With HSE12, we obtain for ordered Bi2Se0.5Te2.5 (010) (C2/m) (4.3 Å film) a calculated band gap Eg of 0.83 eV.
With rev-vdW-DF2, we obtain for ordered In0.25Ga0.75Te0.25Se0.5S0.25 (Pm) a hole effective mass mh* harmonically averaged over directions of 0.172 m₀, a Voigt–Reuss–Hill shear modulus of 14.26 GPa, a VRH Young's modulus of 36.07 GPa, a largest normal-mode wavenumber at the simulation cell's Brillouin-zone center of 300.3 cm⁻¹, a ΔE_mix vs. Pm In4TeSe2S and Pm Ga4TeSe2S of 25.31 meV/atom and a Poisson's ratio (Hill) of 0.265.
With vdW-DF-cx, we obtain for a v(Sc)⁰ center (next to 2 Pt) in In4PtIrSc2 (Amm2) (24-atom cell, from the pure elements) (remark: doubtful: it includes the strain energy of another functional's geometry) an E_f of 2.61 eV.
Calculations on Cd2Cs2OSe2 (010) (C2/m) (10.8 Å film) with r2SCAN+D4 yield an E_surf of 0.47 J/m2.